DFT results

When a single Ta atom adsorbed on bare Ge(100) in the p(2×2) asymmetric-dimer reconstruction (surface reactions not excluded) is calculated with HSE06+D3(BJ)//r2SCAN+rVV10 (remark: the same calculation in r2SCAN+rVV10 missed its lab check; may include a change of the surface itself; an atom lies within the surface; it reacts with the surface, and a lower structure may well be missing), the binding energy against the free atom (positive if bound) is 7.16 eV.
When a single Pt adatom on β-Si3N4(10-10) with 4.5 NH2 and 4.5 NH per nm² (non-reacted adsorption configuration) is calculated with GGA-PBEsol (remark: the same calculation in r2SCAN+rVV10 missed its lab check; an atom lies within the surface; the program warned about an electronic state), the binding energy against the free atom (positive if bound) is 3.37 eV.
When Nb/Mo(110) (single adatom) (non-reacted adsorption configuration) is calculated with GGA-PBEsol (remark: the same calculation in r2SCAN+rVV10 missed its lab check; the program warned about an electronic state), the binding energy against the free atom (positive if bound) is 6.84 eV.
We ran r2SCAN+rVV10 on a single Co adatom on bare rutile TiO2(110) (unreacted with the surface) (remark: this method missed its lab check; an atom lies within the surface; depends on the slab's thickness) and found that its binding energy against the free atom (positive if bound) is 3.37 eV.
When a single Pd adatom on a free monolayer of MoS2, with one top S in 16 missing (non-reacted adsorption configuration) is calculated with r2SCAN+rVV10 (remark: this method missed its lab check), the binding energy against the free atom (positive if bound) is 4.56 eV.
When an isolated Mn adatom on H-covered Ru(0001) (1 ML H, fcc sites) (non-reacted adsorption configuration) is calculated with r2SCAN+rVV10 (remark: this method missed its lab check; rests on an intact structure that is metastable against reacting with the surface), the binding energy against the free atom (positive if bound) is 2.62 eV.
We ran GGA-PBEsol on an individual aluminum adatom on the surface of monolayer 1T-HfS$_{2}$ (non-reacted adsorption configuration) (remark: the same calculation in r2SCAN+rVV10 missed its lab check) and found that its binding energy against the free atom (positive if bound) is 2.85 eV.
We ran r2SCAN+rVV10 on Re/Cu(100) (single adatom) (non-reacted adsorption configuration) (remark: this method missed its lab check) and found that its binding energy against the free atom (positive if bound) is 3.56 eV.
We ran rev-vdW-DF2 on a single Ti adatom on Si(100)-(2×1), with one H on each dimer atom (including any reaction with the surface) (remark: the same calculation in r2SCAN+rVV10 missed its lab check; an atom lies within the surface; it reacts with the surface, and a lower structure may well be missing) and found that its binding energy against the free atom (positive if bound) is 3.66 eV.